DFT results

crystal; symmetry; system; theory; calculated band gap [eV]; experiment
HfSn3O8; Cmmm; -1.5% biaxial strain in the (001) plane; DFT-LDA; 1.64; -
niobium dioxide (NbO2); P-3m1; -; PBE+D3(BJ); 0.00; NbO2 (I41/a): band gap 0.88 eV
ordered Ga0.5Al0.5N; P3m1; -; HSE06@PBE; 4.08; -
ZrCo2SrO6; P4/mmm; 6 GPa; DFT (PBE); 0.00; -
Bi3SbTe6; -; two-dimensional crystal; HSE06 hybrid DFT; 1.31; -
strontium bromide (SrBr2); P42/mnm; -; DFT (PBE); 4.48; -
ZrHf2S6; Immm; -; DFT (PBE); 0.00; -
NbWS2Se2; -; sheet, +0.75% biaxial strain in its plane; DFT (PBEsol); 0.00; -
indium monoselenide (InSe); -; two-dimensional crystal; HSE06@PBE; 2.40; -
In2AlN3; Cc; -; HSE06 hybrid DFT; 1.79; -
Ag6BiSbSe6; R3; +4.5% shear strain between [11-20] and [1-100]; RPBE; 0.80; -
WMoS3Se; P3m1; +1.2% biaxial strain in the (0001) plane; r2SCAN+D3(BJ); 0.82; -